Simulation summary

formula  space group  system  functional  computed band gap [eV]
Co2PtNiAlSi  I212121, no. 24  -0.5% (100) biaxial strain  PBEsol  0.0